r²SCAN-D4/SMD//B3LYP-D4 predicts that the aqueous cleavage of the Si-Cl bond of Si(OH)3-Cl by F⁻ (3 further explicit waters, etchant at 1 mol/L, an alternative to the lowest path found, direct path with no adduct) (remark: this method missed its lab check) has an effective activation Gibbs energy at 25 °C (maximum rise above the lowest preceding minimum, reactants included) of 29.9 kJ mol⁻¹.
LAK on r²SCAN geometries predicts that an O atom (bonded to 1 In and 2 Zn at 1.92 to 2.04 Å) in amorphous In-Ga-Zn oxide (In:Ga:Zn = 1:3:6) (defect-free, quenched sample 4) (remark: such values missed their lab check; a learned potential made the glass) has a ¹⁷O NMR quadrupolar coupling parameter C_Q of 3.39 MHz.